Calculated properties

According to phonons alone in r2SCAN, at 300 K, trigonal Tm6C2O2N (space group P-3m1) (spin-orbit: if heavy) has a phonon-limited electrical resistivity at 300 K of 30.61 μΩ·cm and a conduction-electron mean free path at 300 K calculated with r2SCAN plus any correction for spin-orbit interaction of 8.0 nm.
At the r2SCAN+rVV10 level, spinel CdIn2Se4 (space group Fd-3m) shows a mass density of 5.92 g/cc, a signed distance to the hull of all other phases (positive above) of -21 meV/atom and a cohesive energy E_c of 3.20 eV per atom. Experimentally, CdIn2Se4 (tetragonal pseudocubic, P-42m) has a density of 5.54 g/cm³.
At the DFT (LDA) level, BaLaScZrO6 (space group P21/m) shows a compression modulus of 171 GPa.
According to DFT-HSE06, PtGeS (space group Pca21) has a mean atomic volume of 16.9 Å³ per atom.
According to DFT-r2SCAN, CdAl2S4 (space group Cmcm) has a r2SCAN full-QHA average linear CTE at 300 K of 8.4 ppm/K and a fraction of the positive contribution to thermal expansion canceled by modes with negative Grüneisen parameters at 300 K (r2SCAN) of 2 %.
According to Boltzmann equation in PBEsol, normal spinel magnesium aluminate (temperature: 300) has an average lattice thermal conductivity at 300 K from the Boltzmann transport equation (PBEsol) of 33.25 W/m·K, a PBEsol Boltzmann-transport lattice thermal conductivity κ_l along the lowest-κ direction at 300 K of 33.25 W/m·K, a κ_L,max/κ_L,min at 300 K from the PBEsol phonon BTE of 1.00, a PBEsol-BTE average phonon linewidth normalized by frequency at 300 K of 0.80 % and a fraction of lattice thermal conductivity due to wave-like tunneling at 300 K from the Boltzmann transport equation with PBEsol of 3.52 %. In experiments on it, the thermal conductivity is 15.1 W/(m K) (spinel, ceramic).
According to DFT-r2SCAN, a (102)-oriented surface of tetragonal NaFeS2 (space group I-42d) has a γ_surf of 0.54 J/m².
According to DFT-HSE06, hexagonal zinc oxide (ZnO) (space group P6_3mc) has a κ_ph at 300 K along the most thermally conductive direction, from the BTE at the HSE06 level of 42.86 W/m·K.
At the r2SCAN, from the optical spectrum level, rhombohedral Bi3Se4 (space group R-3m) shows a plasma frequency ω_p of the free electrons of 3.33 eV.
At the strained cells' levels (r2SCAN, without spin-orbit coupling) level, La3Cu3Sb4 (space group I-43d) shows an electron deformation potential of 1.5 eV.
At the DFT-HSE06 level, orthorhombic Gd2HfO5 (space group Cmcm) shows a phonon mean free path at which the normalized cumulative κ_L reaches 0.5 (BTE with HSE06, T = 300 K) of 58.0 nm and a four-phonon scattering fraction for heat-carrying phonons at 300 K (BTE, HSE06) of 4.8 %.
According to r2SCAN+rVV10, a (11-26)-oriented surface of rhombohedral Cu3Se4 (space group R-3m) (remark: perhaps lowered by a distortion) has a γ_surf of 0.42 J/m².
According to DFT-r2SCAN, a (11-2)-oriented surface of monoclinic Ca5Hg7O12 (space group C2/c) has a γ_surf of 0.62 J/m².
According to DFT-r2SCAN, tetragonal iron germanium sulfide (Fe2GeS4) (space group P-42m) has an E_f of -0.50 eV per atom.
According to DFT-r2SCAN, a (011)-oriented surface of orthorhombic YReCo (space group Imma) has a γ_surf of 2.27 J/m².
According to DFT-r2SCAN, monoclinic Al7O3(PO4)5 (space group C2) has a compression modulus of 43 GPa.
According to DFT-HSE06, CaCl2-type calcium bromide has a calculated min. direct gap of 5.93 eV and a calculated SOC-corrected band gap of 5.77 eV.
According to r2SCANh, PbTi3O7 (space group I-4m2) has a net magnetic moment μ of 0.00 μB per atom.
At the DFT-HSE06 level, monoclinic In5Ta5O4(CN2)F20 (space group Cm) shows a calculated min. direct gap of 4.11 eV, a calculated SOC-corrected band gap of 4.05 eV and a mass density of 4.14 g/cc.
At the r2SCAN+rVV10 level, rhombohedral tin sesquioxide (Sn2O3) (space group R-3) shows an E_f of -1.67 eV per atom.
According to r2SCAN+rVV10, KNaCu6S4 (space group Cm) has a maximum acousto-optic figure of merit M_2 for longitudinal waves of 69.95 10⁻¹⁵ s³/kg, a maximum Brillouin figure of merit n⁷p²/(ρv) of 2363 10⁻⁹ m² s/kg, a mean refractive index change per unit pressure of 17.20 10⁻³ per GPa and a maximum stress-optic coefficient of 46.93 per TPa.
According to Boltzmann equation in r2SCAN+rVV10, monoclinic Au2SbAsTe2 (space group P2_1) has an off-diagonal share of the lattice thermal conductivity at 300 K from r2SCAN Boltzmann transport of 2.00 %, a r2SCAN Boltzmann-transport lattice thermal conductivity anisotropy (highest/lowest direction) at 300 K of 8.93, a r2SCAN BTE phonon thermal conductivity κ_ph in the direction of poorest heat conduction at 300 K of 0.51 W/m·K, a ⟨Γ/ω⟩ (phonon BTE, r2SCAN, 300 K) of 1.10 % and an isotropic average of the lattice thermal conductivity tensor at 300 K (Boltzmann transport, r2SCAN meta-GGA) of 2.78 W/m·K.
At the r2SCAN+rVV10 level, Pb4MgS5 (space group R-3m) shows an E_f of -0.83 eV per atom.
At the DFT-r2SCAN level, orthorhombic SiB2O5 (space group C222_1) shows a mean atomic volume of 13.8 Å³ per atom.